Simulation summary

When TiMo3 in R-3m is calculated with PBEsol, the N(E) within ~0.2 eV of EF is 0.785 states/eV per atom and the ⟨vF⟩ is 5.461 10⁵ m/s.
When tin diselenide in I-42d is calculated with PBE, the lowest zone-center optical phonon frequency (negative if imaginary) is 34.50 1/cm.
When TaNF in P3m1 is calculated with PBE+rVV10L, the N(E) within ~0.2 eV of EF is 0.834 states/eV per atom and the ⟨vF⟩ is 2.225 10⁵ m/s.
When iron(II) oxide in Fm-3m (uniaxial strain ∥ [111]: +4.5%, transverse dimensions constant) is calculated with r²SCAN, the net magnetization is 2.00 μB per atom.
When scandium niobate in P-4m2 is calculated with PBE, the directional harmonic mean hole mass ⟨1/mh*⟩⁻¹ is 1.294 m_0.
When CsCl-type ruthenium aluminide (at 12 GPa) is calculated with LAK, the N(E) within ~0.2 eV of EF is 0.728 states/eV per atom and the ⟨vF⟩ is 6.003 10⁵ m/s.
When SnSi5C6 in Pm (under biaxial strain of +0.75% in the (001) plane) is calculated with PBEsol, the maximum first-shell C–neighbour separation r_max is 2.137 Å.
We ran PBE+D3(BJ) on WTaS3Te in P3m1 and found that its ρ_calc is 8.517 g/cm^3, its mean NN distance is 2.502 Å, its unit cell dimension a is 3.223 Å, its c-axis lattice parameter is 12.75 Å and its average nearest-neighbor distance at the 6-coordinate Ta site is 2.655 Å.